DFT results

Formula & Case & Theory & Remark & Result \\
\hline
clean TiN(100) & reaction [C4H9S]* + Mo(CO)6 → [C4H9S]Mo(CO)5* + CO at a full inhibitor layer of butanethiol (bound by BuSH → C4H9S* + ½ H2; 5.6 per nm²), less one molecule per cell,, in-plane cell area 1.78 nm² & rev-vdW-DF2//r2SCAN+rVV10 & not checked against measurements; an unconfirmed saddle; the reference layer relaxed to a lower form & transition-state energy relative to the separated reactants 2.55 eV; E$_a$ from the adsorbed state 2.87 eV \\
bare Mo(110) versus hydroxylated rutile SnO2(110), with 4.7 terminal OH and 4.7 bridging OH per nm² & initial uptake of Mo(CO)6 with no inhibitor, p$_{precursor}$ = 10 Pa & transition-state theory on optB88-vdW//r2SCAN+rVV10 (no better than guessing on published processes) & r2SCAN+rVV10 missed its lab check on sticking probabilities; first steps on ideal surfaces, not a film's selectivity; this approach missed its lab check on selectivity; uptake on Mo(110) may be too high & orders of magnitude by which uptake on Mo(110) is faster than on SnO$_2$ at 150 °C 12.4; orders of magnitude by which uptake on Mo(110) is faster than on SnO$_2$ at 250 °C 10.7; orders of magnitude by which uptake on Mo(110) is faster than on SnO$_2$ at 350 °C 9.6 \\
α-cristobalite SiO2(101) with 4.9 single silanols per nm² & reaction O-H* + Ru(PhEt)(Et-chd) → O-Ru(PhEt)(Et-chd·H)* (Ru(PhEt)(Et-chd) = (1-ethyl-1,4-cyclohexadiene)(ethylbenzene)ruthenium), 1.63 nm² cell & r2SCAN+rVV10 & - & r(H–C) for the bond formed, product structure 1.09 angstrom; r(Ru–O) for the bond formed, product structure 2.18 angstrom \\
clean copper (111) surface & tricarbonyl(1,3-cyclohexadiene)ruthenium adsorbed on a full inhibitor layer of acetic acid (bound by AcOH → C2H3O2* + ½ H2; 6.7 per nm²), less one molecule per cell,, in-plane cell area 1.48 nm² & r2SCAN+rVV10 & - & smallest separation between an C atom of the molecule and an H atom of an inhibitor 2.57 angstrom; elevation of the precursor's Ru above the highest non-hydrogen atom of the undisturbed layer 2.8 angstrom; Bader charge of the adsorbate 0.00 e \\
clean ruthenium (0001) surface & reaction Ir(MeCp)(chd) → Ir(chd)* + MeCp* (Ir(MeCp)(chd) = (1,3-cyclohexadiene)(methylcyclopentadienyl)iridium), lateral cell area 1.01 nm², under 10 Pa of gas & transition-state theory on r2SCAN+rVV10 & this method missed its lab check on sticking probabilities; a higher saddle may lie on the way; crowded by its periodic images; the adsorbed molecule has a nearly broken bond & log10 of net reaction events per site per second at 150 °C, disregarding competing reactions 4.1; log10 of net reaction events per site per second at 250 °C, disregarding competing reactions 4.1; log10 of net reaction events per site per second at 350 °C, disregarding competing reactions 4.0; log10 of net reaction events per site per second at 450 °C, disregarding competing reactions 3.9 \\
clean (111) face of CoSi$_2$ exposing a Si-Co-Si triple layer & reaction MoCl5 → MoCl4* + Cl* at a full inhibitor layer of aniline (bound by aniline → C6H6N* + H*; 3.6 per nm²), in-plane cell area 1.10 nm² & r2SCAN+rVV10 & an unconfirmed saddle & length of the reacting Mo–Cl bond in the transition-state structure 2.66 angstrom; length of the reacting Mo–Si bond in the transition-state structure 2.96 angstrom; length of the reacting Cl–Si bond in the transition-state structure 2.60 angstrom \\
amorphous MoO$_3$ with 4.1 OH/nm² (model of the native oxide on Mo) & MoCl5 adsorbed on a full inhibitor layer of (dimethylamino)trimethylsilane (bound by SiMe3(NMe2) + H* → SiC3H9* + C2H7N; 2.7 per nm²), less one molecule per cell,, in-plane cell area 1.46 nm² & HSE06-D3(BJ)//r2SCAN+rVV10 & not checked against measurements; one patch of a glass that a learned potential made & adsorption energy for molecular (undissociated) adsorption, negative if favourable -1.26 eV \\
amorphous Si3N4 with 4.3 NH2 and 4.3 NH per nm² & reaction [C8H18O3P]* + Mo(CO)6 → [C8H18O3P]Mo(CO)5* + CO at a full inhibitor layer of octylphosphonic acid (bound by OctPO3H2 + NH2* → PC8H18O3* + NH3; 4.3 per nm²), less one molecule per cell,, 1.16 nm² cell, gas at 10 Pa & transition-state theory on HSE06-D3(BJ)//r2SCAN+rVV10 & not checked against measurements; its edge-sharing tetrahedra may be unusually reactive; one patch of a glass that a learned potential made; the reference layer relaxed to a lower form; the slab has a lower form; with estimated vibrations & Arrhenius activation energy at 250 °C, relative to the adsorbed state 2.01 eV; decadic logarithm of the rate coefficient in s⁻¹ for reaction out of the adsorbed state at 250 °C -7.1; log10 of the rate constant of the reverse reaction in s⁻¹ at 250 °C 4.4; log10 of the fraction of impinging molecules that react at 250 °C -19.5 \\